Computed values

antiperovskite Ba₃OSn by hybrid DFT (HSE06) (remark: doubtful: it includes the strain energy of another functional's geometry) => formation energy from the elements -1.52 eV atom⁻¹
Co₂NiTi₆W₃ (Cmmm, no. 65) by DFT (PBEsol) => formation energy from the elements -0.21 eV atom⁻¹
BaLa₂Mg₃ (P4/mmm, no. 123) by DFT (r2SCAN) => formation energy from the elements -0.09 eV atom⁻¹
AlGaHf (P4/nmm, no. 129) by DFT (LDA) => formation energy from the elements -0.44 eV atom⁻¹
NbSbTi (P4/nmm, no. 129) by DFT (LDA) (remark: doubtful: it includes the strain energy of another functional's geometry) => formation energy from the elements -0.32 eV atom⁻¹
Cl₂FRb (P4/mmm, no. 123) by hybrid DFT (HSE06) => formation energy from the elements -1.40 eV atom⁻¹
Bi₃In₃Se₄Te₂ (P1, no. 1) by DFT (PBEsol) => formation energy from the elements -0.28 eV atom⁻¹
Ba₃Bi₃LiO₁₂Sr (R3̄m, no. 166) by DFT (PBEsol) => formation energy from the elements -1.89 eV atom⁻¹
Ca2FeO3Br (P4/nmm) by DFT (LDA) (remark: not the ground state; doubtful: it includes the strain energy of another functional's geometry) => formation energy from the elements -2.49 eV atom⁻¹
Al₁₀As₈BiP (P4̄, no. 81) by PET-OMat-S+D3(BJ) (machine-learned potential) => formation energy from the elements -0.35 eV atom⁻¹
Ag₃Te (P6₃/mmc, no. 194) by DFT (r2SCAN) => formation energy from the elements 0.01 eV atom⁻¹
N₂VZr₂ (C2/m, no. 12) by r²SCAN+SOC (remark: doubtful: it includes the strain energy of another functional's geometry) => formation energy from the elements -1.53 eV atom⁻¹
AuMgPdZn₅ (C2/m, no. 12) by BEEF-vdW (remark: doubtful: it includes the strain energy of another functional's geometry) => formation energy from the elements -0.22 eV atom⁻¹
Au₂InSb (R3̄m, no. 166) by DFT (r2SCAN) => formation energy from the elements -0.10 eV atom⁻¹
BaFeMoP₂ (I4̄m2, no. 119) by DFT (PBEsol) => formation energy from the elements -0.74 eV atom⁻¹
ordered In₀.₈Al₀.₂Sb (I4̄m2, no. 119) by hybrid DFT (HSE06) => formation energy from the elements -0.23 eV atom⁻¹
Ni₃O₇Zn (R3̄, no. 148) by DFT (PBEsol) => formation energy from the elements -0.91 eV atom⁻¹
In2AlAs2Sb (Cm) by TPSS (remark: doubtful: it includes the strain energy of another functional's geometry) => formation energy from the elements -0.20 eV atom⁻¹
FeGa₆Y₂ (Fm3̄m, no. 225) by hybrid DFT (HSE06) (remark: doubtful: it includes the strain energy of another functional's geometry) => formation energy from the elements -0.51 eV atom⁻¹
GePd₅SiY₂ (P4mm, no. 99) by DFT (r2SCAN) => formation energy from the elements -0.94 eV atom⁻¹
In2Ga6AsPBi6 (Imm2) by DFT (PBEsol) => formation energy from the elements 0.01 eV atom⁻¹
Ag₄AsSb₃Se₈ (R3̄m, no. 166) by hybrid DFT (HSE06) (remark: doubtful: it includes the strain energy of another functional's geometry) => formation energy from the elements -0.16 eV atom⁻¹
AlPdRhZr (I4̄m2, no. 119) by SCAN+rVV10 (remark: doubtful: it includes the strain energy of another functional's geometry) => formation energy from the elements -0.99 eV atom⁻¹
AuPt₄ (I4/m, no. 87) by DFT (PBEsol) => formation energy from the elements 0.05 eV atom⁻¹
Ni₄P₂Y (P4₂/mnm, no. 136) by DFT (r2SCAN) => formation energy from the elements -0.87 eV atom⁻¹
CuTe₃TiTl (P2₁/m, no. 11) by DFT (r2SCAN) => formation energy from the elements -0.56 eV atom⁻¹
Ag₂AuPt (C2/m, no. 12) by r²SCAN+SOC (remark: doubtful: it includes the strain energy of another functional's geometry) => formation energy from the elements -0.04 eV atom⁻¹
AsGe₂Pd₆ (P6̄2m, no. 189) by r²SCAN+rVV10 => formation energy from the elements -0.50 eV atom⁻¹
ordered Zr₂CuAuAl₀.₅Ga₁.₅ (Cmm2, no. 35) by DFT (r2SCAN) => formation energy from the elements -0.53 eV atom⁻¹
AlCuPt₂ (I4/mmm, no. 139) by DFT (PBEsol) => formation energy from the elements -0.71 eV atom⁻¹
Au₃In₂Ni₂Pd₂ (Cm, no. 8) by DFT (r2SCAN) => formation energy from the elements -0.19 eV atom⁻¹
GeSc₄Te₄ (C2/m, no. 12) by hybrid DFT (HSE06) (remark: doubtful: it includes the strain energy of another functional's geometry) => formation energy from the elements -1.35 eV atom⁻¹